We ran r²SCAN on antimony-site bismuth (site 2 of 2) in monoclinic Ga₃PAsSb in Cm (25% Bi) and found that its lattice parameter a is 21.19 Å, its b is 4.060 Å, its unit cell dimension c is 6.704 Å, its average bond length at the dopant site (4 nearest neighbors) is 2.647 Å and its relative change in mean atomic volume is 0.975 %.

When Ga7PAs2Sb4 in Imm2 is calculated with r²SCAN, the lattice parameter a is 4.180 Å, the b is 4.183 Å and the unit cell dimension c is 41.18 Å.

We ran HSE06 on CaMg3O4 in Pmmm and found that its lattice parameter a is 3.066 Å, its b is 4.422 Å and its unit cell dimension c is 6.193 Å.

We ran r²SCAN on monoclinic AgCd₂GaSe₄ in Pm and found that its lattice parameter a is 6.986 Å, its b is 4.182 Å and its unit cell dimension c is 7.458 Å.